First-principles data

| crystal | case | functional | computed Mo–O(phenol) bond length [angstrom] | r(Mo–O_carboxyl) [angstrom] | minimum Mo–O(oxo) distance [angstrom] | longest bond length from Mo to oxo [angstrom] | Mo–O_OH distance [angstrom] | molybdenum–water bond length [angstrom] |
|---|---|---|---|---|---|---|---|---|
| [MoO2(C7H4O3)(OH)(H2O)]⁻(aq) | distorted octahedral, singlet, ligand bound by 1 carboxyl O and 1 phenolic O; ligand, in any protonation state: salicylate | B3LYP-D4/C-PCM with no outer waters | 2.037 | 2.037 | 1.709 | 1.719 | 1.928 | 2.534 |